Calculated properties

[LDA] monoclinic Cr2GaAs (P21): density of states within about 0.2 eV of the Fermi level = 1.092 states/eV per atom, spin polarisation near the Fermi level = 15.07 %, largest spin moment on one atom = 0.634 μB
[GGA-PBEsol] 3C-barium ruthenate: density of states within about 0.2 eV of the Fermi level = 0.677 states/eV per atom, spin polarisation near the Fermi level = 3.70 %, largest spin moment on one atom = 0.648 μB
[r²SCAN] Ti4Si3Ge (P2/m), -1% biaxial strain in the (100) plane: density of states within about 0.2 eV of the Fermi level = 0.509 states/eV per atom, energy relative to the unstrained cell = 2.892 meV/atom, mean in-plane stress, positive in tension = -2.854 GPa
[GGA-PBE] monoclinic Hf2Ta3C5 (C2/m), uniaxially strained by -2% along [010]: density of states within about 0.2 eV of the Fermi level = 0.271 states/eV per atom, uniaxial stress, positive in tension = -13.56 GPa